First-principles data

amorphous indium-zinc oxide (1:3 In:Zn), O atom (bonded to 1 In and 3 Zn; 2.92 Å from the defect) at an O vacancy holding one H (charge +1; as H on metal; the missing O was bonded to 3 In and 1 Zn; nearest metals Zn at 2.0 Å, In at 2.1 Å, In at 2.2 Å, In at 2.7 Å and Zn at 2.8 Å); DFT (r2SCAN) (remark: such values missed their lab check; a learned potential made the glass); oxygen-17 quadrupolar coupling C_Q 3.24 MHz; EFG tensor asymmetry 0.36
elementary step C2H5* → C2H4* + H* at the Al/Sc-terminated (111) surface of Al3Sc; rev-vdW-DF2; carbon-hydrogen distance in the activated complex (bond being broken) 1.54 Å; magnitude of the imaginary vibrational wavenumber at the saddle point, slab kept rigid 830 cm^-1; Q_ads^TS (Bader, net) -0.69 e; ΔZPE‡ (forward) -0.15 eV